Computed values

Q: What does r²SCAN give for In-doped wurtzite ZnO with In on 4.17% of cation sites and charge-compensating vacancies on 2.08% of cation sites (σ = 0, Zn45In2O48 SQS (one configuration), homogeneous P reversal, wurtzite → h-BN-like → inverted wurtzite) (remark: not checked against measurements)?
A: The polarization switching barrier is 94.8 meV per formula unit, the energy offset of the reversed-polarization state from the starting state, without dopant migration is -0.8 meV per formula unit and the Ps = ΔP/2 along the c axis is 81.7 μC/cm².

Task: estimate the r²SCAN result for polar orthorhombic (space group No. 29) HfO2 with Ce on 12.5% of cation sites, the dopants arranged to fill adjacent cation planes normal to c in turn (free of stress, Hf28Ce4O64 per cell, easiest unconstrained route found for 180° polarization switching in 32 formula units) (remark: not checked against measurements).
Answer: polarization switching barrier 45.9 meV per formula unit

Task: estimate the PBEsol result for o-HfO2:Zr (Pca2₁, 75% of cations) with the dopants filling successive neighbouring cation planes stacked along [100] (free of stress, Zr24Hf8O64 per cell, easiest unconstrained route found for 180° polarization switching in 32 formula units) (remark: not checked against measurements).
Answer: polarization switching barrier 48.6 meV per formula unit

Task: estimate the LDA result for silicon-doped HfO2 in the polar Pca2_1 phase, Si on 6.25% of cation sites ((001) film, biaxial strain ε = -3%, one Hf30Si2O64 quasirandom cell, lowest-lying unconstrained +P to −P path found, 32 f.u.) (remark: not checked against measurements).
Answer: polarization switching barrier 22.1 meV per formula unit

Task: estimate the HSE06 on r2SCAN+rVV10 geometries result for polar orthorhombic (Pca21) ZrO2 with Y on 12.5% of the cation sites and Nb on 12.5% of the cation sites (stress-free, one SQS (Zr24Y4Nb4O64), homogeneous switching, polar layers become spacers and spacers become polar) (remark: not checked against measurements).
Answer: polarization switching barrier 19.7 meV per formula unit

Q: What does r2SCAN+rVV10 give for wurtzite-structure ZnO with 8.33% of its cation sites occupied by Mg (stress-free, one Zn44Mg4O48 SQS, most favourable unconstrained ferroelectric reversal path identified in a cell of 48 f.u.) (remark: not checked against measurements)?
A: The polarization switching barrier is 63.4 meV per formula unit.

Q: What does HSE06 on r2SCAN+rVV10 geometries give for polar orthorhombic (Pca21) Hf0.5Zr0.5O2 with In on 12.5% of the cation sites and Ta on 12.5% of the cation sites (stress-free, one quasi-random Hf12Zr12In4Ta4O64 cell, uniform polarization reversal through the tetragonal structure) (remark: not checked against measurements)?
A: The polarization switching barrier is 55.8 meV per formula unit.

Task: estimate the r2SCAN+rVV10 result for charge-compensated Ga/Sc co-doped polar orthorhombic ZrO2 (Pca2_1) with Ga on 3.12% and Sc on 3.12% of cation sites and vacancies on 1.56% of O sites (0 GPa, one Zr30GaScO63 quasirandom supercell, spatially uniform +P to −P switching, tetragonal pathway) (remark: not checked against measurements).
Answer: polarization switching barrier 38.6 meV per formula unit, energy offset of the reversed-polarization state from the starting state, without dopant migration 31.8 meV per formula unit and Ps = ΔP/2 along the c axis 46.8 μC/cm²

Q: What does r²SCAN give for Sc-substituted polar orthorhombic Hf0.5Zr0.5O2 with Sc on 6.25% of cation sites and 1.56% of the O sites vacant to compensate it ((111) film with εxx = εyy = +2% in the film plane, one Hf15Zr15Sc2O63 SQS supercell, all polar units switched together via the tetragonal phase) (remark: not checked against measurements)?
A: The polarization switching barrier is 34.0 meV per formula unit, the energy offset of the reversed-polarization state from the starting state, without dopant migration is 7.1 meV per formula unit and the Ps = ΔP/2 along the c axis is 42.6 μC/cm².

Q: What does PBEsol give for La-substituted polar orthorhombic Hf0.5Zr0.5O2 with La on 6.25% of cation sites and 1.56% of the O sites vacant to compensate it ((111)-oriented film at -3% epitaxial strain, biaxial, one Hf15Zr15La2O63 special quasirandom structure, uniform switching through the Pbcm phase, oxygen ions passing through the cation planes) (remark: not checked against measurements)?
A: The polarization switching barrier is 115.2 meV per formula unit, the energy offset of the reversed-polarization state from the starting state, without dopant migration is 16.0 meV per formula unit and the Ps = ΔP/2 along the c axis is 63.4 μC/cm².

Task: estimate the r2SCAN+rVV10 result for Zn-substituted polar orthorhombic Hf0.5Zr0.5O2 with Zn on 6.25% of cation sites and 3.12% of the O sites vacant to compensate it (stress-free, one Hf15Zr15Zn2O62 SQS, most favourable unconstrained ferroelectric reversal path identified in a cell of 32 f.u.) (remark: not checked against measurements).
Answer: polarization switching barrier 25.2 meV per formula unit

Task: estimate the r²SCAN result for wurtzite AlN with La on 16.7% of the cation sites, with the dopants filling whole columns along c (stress-free, Al40La8N48 cell, uniform polarization reversal through the layered hexagonal structure) (remark: not checked against measurements).
Answer: polarization switching barrier 357.3 meV per formula unit, energy offset of the reversed-polarization state from the starting state, without dopant migration -0.1 meV per formula unit and Ps = ΔP/2 along the c axis 120.4 μC/cm²

Q: What does r2SCAN+rVV10 give for wurtzite-structure AlN with 16.7% of its cation sites occupied by In ((0001) film, biaxial strain ε = -3%, one Al40In8N48 quasirandom cell, lowest-lying unconstrained +P to −P path found, 48 f.u.) (remark: not checked against measurements)?
A: The polarization switching barrier is 110.4 meV per formula unit.

Q: What does PBEsol give for wurtzite Al0.67Sc0.33N with B on 8.33% of the cation sites ((0001) film at -2% biaxial strain, one quasi-random Al28Sc16B4N48 cell, uniform polarization reversal through the layered hexagonal structure) (remark: not checked against measurements)?
A: The polarization switching barrier is 252.6 meV per formula unit and the energy offset of the reversed-polarization state from the starting state, without dopant migration is 14.2 meV per formula unit.

Q: What does LDA give for cation–anion codoped Pca2₁ HfO2 (Nb on 3.12% of cation sites, N on 1.56% of anion sites) (stress-free, one SQS (Hf31NbO63N), homogeneous switching, polar layers become spacers and spacers become polar) (remark: not checked against measurements; another path to the same state is lower)?
A: The polarization switching barrier is 130.7 meV per formula unit.

Task: estimate the r²SCAN result for cerium-doped Hf0.25Zr0.75O2 in the polar Pca2_1 phase, Ce on 3.12% of cation sites (0 GPa, one Zr24Hf7CeO64 quasirandom supercell, spatially uniform +P to −P switching, tetragonal pathway) (remark: not checked against measurements).
Answer: polarization switching barrier 44.0 meV per formula unit, energy offset of the reversed-polarization state from the starting state, without dopant migration -0.1 meV per formula unit and Ps = ΔP/2 along the c axis 50.6 μC/cm²